DFT results

[transition-state theory on HSE06-D3(BJ)//r2SCAN+rVV10] a-TiO2 with a surface OH coverage of 4.1 per nm², reaction OH* + AcOH → OAc* + H2O (AcOH = acetic acid), 1.46 nm² surface unit cell, gas-phase pressure of 10 Pa (remark: r2SCAN+rVV10 missed its lab check on sticking probabilities; one patch of a glass that a learned potential made): log10 of the site-normalised net rate (s⁻¹) at 150 °C, parallel reactions not considered = 4.5, log10 of the site-normalised net rate (s⁻¹) at 250 °C, parallel reactions not considered = 4.5, log10 of the site-normalised net rate (s⁻¹) at 350 °C, parallel reactions not considered = 4.4, log10 of the site-normalised net rate (s⁻¹) at 450 °C, parallel reactions not considered = 4.4